Calculated properties

Calculations on WCrAl2 (No. 99) with r2SCAN yield a density of electronic states at ε_F of 0.40 per eV per atom.
Calculations on C17H12I2N2O2 (No. 5) with r2SCAN+rVV10 yield a ⟨V_Bader⟩(C) of 9.8 Å3, a ⟨V_Bader⟩(H) of 6.0 Å3, a ⟨V_Bader⟩(O) of 18.5 Å3, a ⟨V_Bader⟩(N) of 11.1 Å3 and a ⟨V_Bader⟩(I) of 44.4 Å3.
With r2SCAN, we obtain for SrAg2SiSe2S2 (No. 5) an energy offset between the first and second valence bands of 1.62 eV.
Calculations on Ba2Pd3Zn5 (No. 72) with r2SCAN yield a ⟨V_Bader⟩(Ba) of 25.6 Å3, a ⟨V_Bader⟩(Pd) of 24.2 Å3 and a ⟨V_Bader⟩(Zn) of 17.8 Å3.
Calculations on Rb2CuCl4 (No. 64) with r2SCAN+U+rVV10 yield an E_f of -1.64 eV per atom.
Calculations on BaNbAs (No. 129) with r2SCAN+rVV10 yield an imaginary part of the dielectric constant due to interband transitions at 0.5 eV of 36, an imaginary part of the dielectric constant due to interband transitions at 0.75 eV of 14, an imaginary part of the dielectric constant due to interband transitions at 1 eV of 11, an imaginary part of the dielectric constant due to interband transitions at 1.25 eV of 9.3, an imaginary part of the dielectric constant due to interband transitions at 1.5 eV of 8.4 and an imaginary part of the dielectric constant due to interband transitions at 2 eV of 9.2.
With r2SCAN+U, we obtain for BaTi11O20 (P-1) a linear pressure coefficient of E_g of -27.2 meV/GPa, a calculated V(dE_g/dV) of 4.25 eV, a logarithmic derivative of the magnetic moment with respect to volume of 0.29 and a modulus of hydrostatic compression of 156 GPa.
With r2SCAN, we obtain for SrLa2MgRh (No. 123) a Sr 4d contribution to N(E_F) in states per eV per Sr atom of 0.57, a La 5d contribution to N(E_F) in states per eV per La atom of 0.73, a La 4f contribution to N(E_F) in states per eV per La atom of 0.060 and a Rh 4d contribution to N(E_F) in states per eV per Rh atom of 0.15.
Calculations on MgNb3Ir4 (No. 123) with r2SCAN yield an average partial charge on magnesium by Bader partitioning of 1.60 e, an average partial charge on niobium by Bader partitioning of 1.31 e and an average partial charge on iridium by Bader partitioning of -1.38 e.
Calculations on La8RuAu2C (No. 2) with r2SCAN yield an ω_p of 1.81 eV, a Fermi-surface rms average of v_F of 2.17 ×10⁵ m/s, a resistivity–mean free path product (ρλ) of 35.1 ×10⁻¹⁶ Ω m², a lowest plasma frequency ω_p of 1.63 eV, a largest intraband plasma frequency of 2.00 eV and a best-axis ρλ of 29.3 ×10⁻¹⁶ Ω m².
With r2SCAN+rVV10, we obtain for Ba2SrIn2Bi4 (No. 12) a reflectivity at 450 nm of 49 %, a reflectivity at 550 nm of 42 %, a reflectivity at 633 nm of 41 % and a reflectivity at 650 nm of 41 %.
Calculations on BaPt3In4 (No. 166) with r2SCAN yield an electronic density of states N(E_F) with SO coupling of 0.45 per eV per atom.
With r2SCAN, we obtain for CaCuGa (No. 44) a cell volume per atom of 19.4 Å³/atom.
Calculations on TlNi2SbO6 (R3) with r2SCAN+U yield an E_f of -1.31 eV per atom.
Calculations on KIn(TeO3)2 (No. 62) with r2SCAN yield a K 3p orbital occupancy per atom of 6.0, an occupied K 3p band centre relative to the VBM of -11.32 eV, an In 5s orbital occupancy per atom of 0.5, an occupied In 5s band centre relative to the VBM of -5.41 eV, an In 5p orbital occupancy per atom of 0.8 and an occupied In 5p band centre relative to the VBM of -3.77 eV.
Calculations on Sr8Ni (Fm-3m) with r2SCAN yield a saturation magnetisation μ_0M_s of 0.026 T and a spin polarization at the Fermi level of -13 %.